With r²SCAN with semicore states, we obtain for an O atom (bonded to 1 Ga and 2 Zn at 1.81 to 2.01 Å) in a-GaZnO (Ga:Zn = 1:1) (non-defective cell, melt-quench realization 4) (remark: such values missed their lab check; a learned potential made the glass) a NQCC C_Q for ¹⁷O of 4.97 MHz.
Calculations on a surface Si atom (bonded to 3 Si, and to B of the adsorbate; 1.2 Å below the adsorbate-free surface's top heavy atom) beside reacted BCl3 (split into BCl2 (on Si) and Cl (on Si)) on bare Si(111), with adatoms and rest atoms (2×2) (coverage 0.65 per nm²) with HSE06 ΔSCF on r²SCAN+rVV10 geometries (remark: its lab check passed, but had no case like this; the real surface's full reconstruction is left out; other products may be lower) yield a Si 2p3/2 binding energy (referenced to the vacuum level of the adsorbate-free surface, calibrated to one measured line) of 103.97 eV and a Si 2p3/2 chemical shift referenced to the substrate's own Si 2p3/2 line of -0.14 eV.